Calculations on ZnCd₂SeTe₂ in I4̄m2 with DFT-HSE06 yield a calculated smallest direct gap of 1.472 eV.